Simulation summary

interstitial F in a non-crystalline In-Ga-Zn mixed oxide (In:Ga:Zn = 1:3:2 by moles of metal), charge -1, as a fluoride ion, with F bonded to Zn at 2.07 Å, Ga at 2.09 Å, Zn at 2.24 Å
functional: r2SCAN
remark: a learned potential made the glass
highest local vibrational mode frequency of the defect (harmonic, frozen host): 331 cm-1
Bader charge q_Bader of that F: -0.81 e

4H-silicon carbide, carbon–silicon divacancy, carbon and silicon sites both quasi-cubic, net magnetic moments of 1 and 0 μB for charge states -1 and -2 respectively, charge state -2 in a metastable configuration
functional: HISS
remark: such barriers missed their lab check, and real ones can be far lower
classical electron trapping barrier from configuration-coordinate potential energy curves, defect charge -1 before capture: 0.15 eV
Marcus barrier for electron capture in charge state -1: 0.15 eV

H₃PO₄-promoted aqueous-phase hydrolysis of the Si-N linkage in the Si(CH₃)(OH)₂-NHSiH₃ cluster representing SiCN, associative attack at 1 molar etchant, with 3 more water molecules included explicitly
functional: ωB97M-V/SMD//B3LYP-D4
remark: this method missed its lab check; ωB97M-V's Si-N barriers are far below those from measured etch rates
gas-phase electronic component of the free-energy barrier at 25 °C: -53.4 kJ mol⁻¹
contribution of implicit solvation to the free energy of activation at 25 °C: 17.3 kJ mol⁻¹
contribution of the zero-point energy change to the free energy of activation at 25 °C: 18.9 kJ mol⁻¹
thermal enthalpy component of the free energy barrier at 25 °C: -4.0 kJ mol⁻¹
−TΔ‡S (25 °C): 65.7 kJ mol⁻¹

cobalt monosilicide in No. 198, (201) face, outer planes as cut: Si/Si/Si/Co at depths of 0.0/0.4/0.6/0.8 Å
functional: r²SCAN+rVV10//rev-vdW-DF2
remark: not checked against measurements
E_vac − E_F: 4.80 eV
observed: CoSi (P213): work function = 4.87 eV (polycrystal)

ordered Hf₀.₅Zr₀.₅O₂ in No. 7, complex formed by an O vacancy and an interstitial H atom, polar orthorhombic phase, Hf and Zr in alternate (001) planes, charge -2, spin 1/2, on the O site with 1 Hf and 2 Zr at a mean 2.11 Å, about C1 symmetry, nucleus: O with 2 Hf at 2.02 to 2.08 Å and 1 Zr at 2.15 Å, 3.24 Å from the atom with the most spin
functional: HSE06
isotropic ¹⁷O hyperfine constant A_iso: -9.31 MHz
electron–nuclear dipolar coupling constant T for ¹⁷O (A∥ = A_iso + 2T): -4.79 MHz
¹⁷O NQCC: 1.89 MHz
EFG asymmetry (V_xx − V_yy)/V_zz: 0.23
Voronoi spin population of the atom: 0.050 electrons
s contribution to the site's PAW-sphere spin magnetisation: 0.001 electrons

HfO₂ in space group Pca2₁ (No. 29), film orientation (001), biaxial strain -1%, switching mode uniform, path via tetragonal
functional: r²SCAN+rVV10
transition-state volume per cation: 32.70 Å3
calculated energy band gap (at the transition state): 5.25 eV

product complex of the gas-phase protolysis MoCp(CO)2(NO) + N2H4 → Mo(NH2NH)(CO)2(NO) + CpH, spin multiplicity 1
functional: PW6B95-D3(BJ)//ωB97X-D3(BJ)
remark: not checked against measurements
enthalpy change from the free reactants at 298 K: 89.0 kJ mol⁻¹

amorphous SiO2 on monolayer MoS2, mean line of the regular O atoms inside the amorphous SiO2 in a stack
functional: HSE06 ΔSCF on HSE06+D3(BJ) geometries
remark: one small model of the interface
core-level O 1s binding energy (from the valence band maximum of monolayer MoS2, calibrated to one measured line): 531.35 eV

the first transition state in the aqueous cleavage of the Si-O bond of Si(OH)3-OSi(OH)3 (a cluster model of SiO2) by HO2⁻ (keeping its O-O bond), 3 further explicit waters, etchant at 1 mol/L, associative path; at this point: Si-O forms and H transfer
functional: B3LYP-D4/C-PCM
length of the Si–O bond to the leaving group: 1.633 Å
magnitude of the imaginary vibrational frequency: 160 cm-1
Si-O distance (forming bond): 2.380 Å
entering group–reaction centre–leaving group angle: 85 degrees

gaseous TiH, name: titanium monohydride
functional: ωB97X-D3(BJ)
Hirshfeld partial charge on titanium: 0.22 e
Hirshfeld partial charge on hydrogen: -0.22 e
Hirshfeld spin density on Ti: 2.98
Hirshfeld spin density on H: 0.02

Si-terminated MoSi₂(10-11) slab (hexagonal bulk structure) with SiFI₃ adsorbed
functional: RPBE//rev-vdW-DF2
remark: the same calculation in rev-vdW-DF2 missed its lab check
E_ads (negative if bound): 0.32 eV
ΔE_form (ref. HF(g), SiH₄(g), HI(g), H₂(g)): -2.49 eV

diamond cubic Si in Fd-3m, N on Si's site next to interstitial C, charge +1, atom: N with 3 Si at 1.70 to 1.80 Å, part of the defect
functional: PBEsol ΔSCF on r²SCAN geometries
remark: such values missed their lab check; one k-point can split like atoms by about 0.3 eV
N 1s binding energy minus that of nitrogen substituting for silicon in charge state -1: 0.68 eV

amorphous In-Ga-Zn oxide (In:Ga:Zn = 3:1:1), O atom (bonded to 1 In and 2 Zn; to 1 In and 3 Zn without the defect; 1.68 Å from the defect) at an O vacancy holding two H (charge +2; as one H on metal and a hydroxyl; the missing O was bonded to 3 In; nearest metals In at 1.8 Å, In at 2.5 Å, In at 2.7 Å, Zn at 3.3 Å and In at 3.5 Å)
functional: r2SCAN
remark: such values missed their lab check; a learned potential made the glass
C_Q (e²qQ/h) of ¹⁷O: -4.30 MHz
electric-field-gradient (EFG) asymmetry η: 0.67

neutral B atom interacting with a neutral Na atom in vacuum, collision treated classically, repulsive wall only, lowest state found, as a function of relative translational energy
functional: scalar-relativistic MP2
remark: not checked against measurements
transport cross-section σ_tr at E = 100 eV: 1.43 Å²
transport cross-section σ_tr at E = 300 eV: 0.721 Å²
transport cross-section σ_tr at E = 1000 eV: 0.273 Å²
transport cross-section σ_tr at E = 3000 eV: 0.0877 Å²

NH₃ on Si-terminated CoSi₂(111)
functional: r²SCAN+rVV10//rev-vdW-DF2
remark: the same calculation in rev-vdW-DF2 missed its lab check on binding energies
free energy of adsorption with harmonic vibrational contributions at 200 °C and 10 Pa: 0.07 eV
free energy of adsorption with harmonic vibrational contributions at 300 °C and 10 Pa: 0.29 eV
free energy of adsorption with harmonic vibrational contributions at 400 °C and 10 Pa: 0.50 eV

Ni(dmap)2 adsorbed on Ni/Si-terminated NiSi(111), dmap: 1-dimethylamino-2-propoxide
functional: detailed balance with unit sticking on rev-vdW-DF2
remark: this method missed its lab check on binding energies; some starts fell apart, so it may be short-lived
log10(k_d/s⁻¹) for desorption at 200 °C: -8.2
log10(k_d/s⁻¹) for desorption at 300 °C: -3.6
log10(k_d/s⁻¹) for desorption at 400 °C: -0.4